Simulation summary

In$_4$NAs$_3$ (space group Pmm2, #25), constrained to the In$_4$NP$_3$ lattice / PET-OMat-S (machine-learned potential) (remark: without LO-TO splitting) / highest-frequency Γ mode without LO–TO splitting: 491 cm⁻¹
TiMoSSe3 (space group P3m1), +1.6% biaxial strain in the (0001) plane / rVV10 (remark: without LO-TO splitting) / highest-frequency Γ mode without LO–TO splitting: 345 cm⁻¹
In4GeSb2Se (space group I-42m) / PBEsol (remark: without LO-TO splitting) / highest-frequency Γ mode without LO–TO splitting: 217 cm⁻¹
CaTl$_2$I$_4$ (space group C2/m, #12), 3 GPa / PBEsol (remark: without LO-TO splitting) / highest-frequency Γ mode without LO–TO splitting: 202 cm⁻¹
Ca$_2$Co$_3$Au (space group R-3m, #166), under biaxial strain of -2% in the (10-10) plane / r²SCAN (remark: without LO-TO splitting) / highest-frequency Γ mode without LO–TO splitting: 245 cm⁻¹
ordered AlAs$_{0.2}$Sb$_{0.8}$ (space group R3m, #160), 2 GPa / r²SCAN (remark: without LO-TO splitting) / highest-frequency Γ mode without LO–TO splitting: 373 cm⁻¹
AlB$_3$As$_4$ (space group R3m, #160) / PET-MAD-S 1.6 (machine-learned potential) (remark: without LO-TO splitting) / highest-frequency Γ mode without LO–TO splitting: 671 cm⁻¹
Ca2Mg3La (space group P4/mmm) / PBEsol (remark: without LO-TO splitting) / highest-frequency Γ mode without LO–TO splitting: 208 cm⁻¹
cubic ZrAl$_3$, 12 GPa / SevenNet-0 (machine-learned potential) (remark: without LO-TO splitting) / highest-frequency Γ mode without LO–TO splitting: 337 cm⁻¹
La$_3$Tl$_2$Ga (space group P-3m1, #164) / PET-MAD-S 1.6 (machine-learned potential) (remark: without LO-TO splitting) / highest-frequency Γ mode without LO–TO splitting: 109 cm⁻¹
PdNiIn$_2$ (space group P4/mmm, #123) / PET-OMat-S (machine-learned potential) (remark: without LO-TO splitting) / highest-frequency Γ mode without LO–TO splitting: 158 cm⁻¹
AuAlSe$_2$ (space group P-4m2, #115) / LDA (remark: without LO-TO splitting) / highest-frequency Γ mode without LO–TO splitting: 292 cm⁻¹
ordered Sn$_{0.5}$Ge$_{0.5}$O (space group P4mm, #99) / LDA (remark: without LO-TO splitting) / highest-frequency Γ mode without LO–TO splitting: 490 cm⁻¹
TaSi$_3$Ge$_4$ (space group R3m, #160) / PBEsol (remark: without LO-TO splitting) / highest-frequency Γ mode without LO–TO splitting: 395 cm⁻¹
LiNbOsGe (space group F-43m, #216) / N12 (remark: without LO-TO splitting) / highest-frequency Γ mode without LO–TO splitting: 444 cm⁻¹
NbCo$_3$Si$_4$ (space group R3, #146) / r²SCAN (remark: without LO-TO splitting) / highest-frequency Γ mode without LO–TO splitting: 438 cm⁻¹